Computed values

| Crystal | Space group | System | Theory | Mean atomic volume [Å³/atom] |
|---|---|---|---|---|
| Pt2AgZn | P4/mmm, No. 123 | at 6 GPa | PET-OMat-S (machine-learned potential) | 15.0 |